First-principles data

Calculations on Cd3Hg3SeTe5 (space group Pmm2) with vdW-DF yield a calculated occupied-unoccupied gap of 0.064 eV.

Calculations on LaRhGe (space group C2/m) with DFT-r2SCAN yield a density of states N(E) averaged over approximately E_F ± 0.2 eV of 0.448 states/eV per atom.

With DFT-HSE06, we obtain for the (010) surface of IrAsTe (space group Pca21) (t_film = 18.5 Å) a calculated direct band gap of 1.279 eV.

With DFT-HSE06, we obtain for a neutral native Cs interstitial in CsMg4SbBi2 (space group P4/mmm) (32 atoms per supercell, pure elements as reference) (remark: doubtful: it includes the strain energy of another functional's geometry) an E_form of 3.3 eV.

With PBEsol+DMFT, we obtain for Ni substituting for Si in FeSi-type RuSi (space group P213) (1 in 16) a maximum long-time d-shell magnetic moment in the paramagnetic phase of 0.218 Bohr magnetons and a maximum short-time (τ = 0) d-shell moment of 1.452 Bohr magnetons.

With DFT-HSE06, we obtain for the (100) surface of CoNi3Al3 (space group Imm2) (t_film = 5.3 Å) (remark: doubtful: it includes the strain energy of another functional's geometry) a γ_surf of 1.8 J/m².

With WC, we obtain for a (10-10)-oriented film of Sc3NiAl3Si2 (~11 Å thick, indexed on the ordered crystal's axes, outermost Sc replaced by Mg) a workfunction of 3.6 eV.

Calculations on Pd3Te3Se (space group Cm) with PET-MAD-S 1.6 (machine-learned potential) (remark: doubtful: it includes the strain energy of another functional's geometry) yield an energy of mixing ΔE_mix (reference states: Pd3Te4 and Pd3Se4, both in space group R-3m) of 1.784 meV/atom.

With DFT-PBEsol, we obtain for a Pb atom occupying an Al lattice site (11-fold site) in epsilon-Fe5Al8 (1-in-16 replacement) a density of states N(E) averaged over approximately E_F ± 0.4 eV of 0.584 states/eV per atom, a spin polarization around the Fermi energy of -50.25 %, a total magnetization of the cell of 14.53 Bohr magnetons and a highest spin moment of any atom of 1.969 Bohr magnetons.

Calculations on a Mg atom occupying a Ti lattice site in r-TiAl2 (with 12.5% magnesium) with DFT-r2SCAN yield a density of states N(E) averaged over approximately E_F ± 0.4 eV of 0.414 states/eV per atom.

With optB88-vdW, we obtain for the (110) surface of Ti2W (space group I4/mmm) (t_film = 6.8 Å) a calculated band gap of 0.0 eV.

With PBEsol+DMFT, we obtain for a Ni atom occupying a S lattice site in gallium monosulfide (GaS) (space group R-3m) (1-in-14 replacement) a maximum long-time d-shell magnetic moment in the paramagnetic phase of 0.004 Bohr magnetons and a maximum short-time (τ = 0) d-shell moment of 0.593 Bohr magnetons.

With DFT-PBEsol, we obtain for a (100)-oriented film of ScPd2Cu (film thickness ca. 10 Å, Miller indices {110} in the underlying tetragonal lattice, Mn substitution at the outermost Cu positions) a net magnetization of 0.4 μB/atom.

With DFT-HSE06, we obtain for the (001) surface of scheelite rubidium perrhenate (t_film = 13.0 Å) an E_vac − E_CBM of 2.7 eV.

Calculations on a Ta atom occupying an Y lattice site (14-fold site) in Y6NiIn2 (space group P-62m) (1-in-18 replacement) with rev-vdW-DF2 yield a density of states N(E) averaged over approximately E_F ± 0.4 eV of 1.260 states/eV per atom.

Calculations on the (111) surface of Rb2ReI6 (space group Fm-3m) (t_film = 6.5 Å) with DFT (LDA) (remark: not the ground state; doubtful: it includes the strain energy of another functional's geometry) yield a γ_surf of 0.1 J/m².

Calculations on CaRuRhC2 (space group I-4m2) with DFT-HSE06 yield a density of states N(E) averaged over approximately E_F ± 0.2 eV of 0.205 states/eV per atom.

Calculations on a (0001)-oriented film of CoCu4 (parent-cubic {111} orientation, thickness of about 10 Å, with replacement of the outermost copper by iron) with DFT-HSE06 yield a density of states N(E) averaged over approximately E_F ± 0.2 eV of 0.366 states/eV per atom, a spin polarization around the Fermi energy of -38.28 % and a highest spin moment of any atom of 3.203 Bohr magnetons.

With rMS-RPBEl, we obtain for a Ge atom occupying a Ga lattice site in Ni2GaO4 (space group I41/amd) (1-in-4 replacement) a density of states N(E) averaged over approximately E_F ± 0.4 eV of 0.356 states/eV per atom, a spin polarization around the Fermi energy of 97.21 %, a total magnetization of the cell of 13 Bohr magnetons and a highest spin moment of any atom of 1.404 Bohr magnetons.

Calculations on the (100) surface of KAuBr3 (space group C2/m) (5.4 Å film) with DFT-PBEsol yield a γ_surf of 0.1 J/m².

Calculations on a Sn atom occupying a Cu lattice site (site 2 of 2) in Cu3SbSe4 (space group I-42m) (1-in-12 replacement) with N12 (remark: doubtful: it includes the strain energy of another functional's geometry) yield a substitution energy E_sub of 0.6 eV.

With DFT-r2SCAN, we obtain for a (110)-oriented film of Co5Pt4 (parent-cubic {100} orientation, thickness of about 11 Å, with replacement of the outermost cobalt by copper) a workfunction of 5.1 eV.

With DFT (LDA), we obtain for a P atom occupying a Se lattice site (site 1 of 3) in ordered Sc2S0.5Se2.5 (space group C2/m) (1-in-15 replacement) (remark: doubtful: it includes the strain energy of another functional's geometry) a substitution energy E_sub of 1.7 eV.

With MACE-MPA-0 (machine-learned potential), we obtain for the (100) surface of CrPd8 (space group I4/mmm) (8.2 Å film) (remark: not the ground state) a γ_surf of 1.7 J/m².

Calculations on the (10-10) surface of NbCoP (space group P-62m) (t_film = 15.6 Å) with DFT-r2SCAN yield a workfunction of 3.8 eV.

With DFT-HSE06, we obtain for the (10-10) surface of AgF (space group P63/mmc) (5.3 Å film) (remark: doubtful: the cell's symmetry or starting geometry may have kept it from a lower structure) a calculated direct band gap of 1.431 eV. Measurements on bulk AgF (Fm-3m) find a smallest direct gap of 4.63 eV (single crystal, direct transition at zone centre).

Calculations on Ti3MoGa2 (space group Cmmm) with TM yield a density of states N(E) averaged over approximately E_F ± 0.2 eV of 0.397 states/eV per atom.

Calculations on a Sn atom occupying an Al lattice site in PtNi3Al4 (space group I4/mmm) (1-in-16 replacement) with rev-vdW-DF2 (remark: doubtful: it includes the strain energy of another functional's geometry) yield a substitution energy E_sub of 2.3 eV.

Calculations on the (110) surface of fluorite-type radium difluoride (t_film = 4.5 Å) with HSEsol yield a calculated direct band gap of 7.104 eV.

Calculations on a Mo atom occupying a vanadium lattice site (site 2 of 4) in HfTa3V4C8 (space group Pm) (1-in-8 replacement) with DFT-HSE06 yield a density of states N(E) averaged over approximately E_F ± 0.4 eV of 0.313 states/eV per atom.

With SevenNet-0+D3(BJ) (machine-learned potential), we obtain for a Cl atom occupying an O lattice site in Ba2LaRuO6 (space group R-3) (1-in-18 replacement) (remark: not the ground state) a substitution energy E_sub of 0.9 eV.

With DFT-PBEsol, we obtain for the (100) surface of IrCu (space group C2/m) (t_film = 4.3 Å) a workfunction of 5.3 eV.